r²SCAN+U gives Ni3NaK2O6 (C2/m) a density of 4.65 g/cm³. DFT-r2SCAN predicts that Ga3Ti4 (P6/mmm) has a density of 6.11 g/cm³, an energy above competing phases of 31 meV/atom, a cohesive energy of 4.38 eV/atom and a states at Fermi level of 0.38 per eV per atom.